Formula & Space group & Case & Method & Remark & Result \\
\hline
alpha-aluminum oxide & R$\bar{3}$c & $\mathrm{Ag_{Al}}$ center, M$_{tot}$ = 1 μ_B at q = -1, M$_{tot}$ = 0 μ_B at q = -2 & r²SCAN & this method missed its lab check & E(−1/−2) - E$_{VBM}$ 3.12 eV; E$_{CBM}$ - E(−1/−2) 4.03 eV \\
β-silicon nitride & - & $\mathrm{C_{Si}}$–$\mathrm{V_{N}}$, N site in a shell of 3 Si, mean radius 1.73 Å, charge states +1 and 0 with net moments of 0 μB and 1 μB respectively & DD-r²SCAN & - & E(+1/0) - E$_{VBM}$ 3.55 eV; donor ionization energy (+1/0) 3.40 eV \\
substitutional Ru on the W site with an adjacent H adatom in freestanding single-layer 2H-WS$_{2}$ & - & - & r²SCAN+rVV10 & such values missed their lab check & E(+1/0) - E$_{VBM}$ 0.82 eV; donor ionization energy (+1/0) 1.15 eV; absolute (+1/0) transition level (vacuum level = 0) -5.13 eV; acceptor ionization energy (0/−1) 1.71 eV; E$_{CBM}$ - E(0/−1) 0.26 eV; absolute (0/-1) transition level (vacuum level = 0) -4.24 eV \\
zinc-blende ZnS & F-43m & interstitial Na & DD-RSH-CAM + a hydrogenic model with r²SCAN's band mass & a lower state may be missing; this method missed its lab check & E(+1/0) - E$_{VBM}$ 4.06 eV; donor ionization energy (+1/0) 0.04 eV \\